Simulation summary

Task: estimate the MACE-MPA-0 (machine-learned potential) result for a (100) slab of orthorhombic CoAuGe2 in Pmn21 (7.3 Å thick layer).
Answer: surface energy 0.47 J/m²

Q: What does PET-OMat-S (machine-learned potential) give for a (111) slab of Cu3Au-type ZrIr3 (9.2 Å thick layer)?
A: The surface energy is 2.12 J/m².

Q: What does PBEsol give for a (10-10) slab of hexagonal FeSb in P63/mmc (13.7 Å thick layer)?
A: The surface energy is 1.40 J/m².

Task: estimate the PBEsol result for a (001) slab of monoclinic MnFe6 in C2/m (21.6 Å thick layer) (remark: doubtful).
Answer: surface energy 3.76 J/m²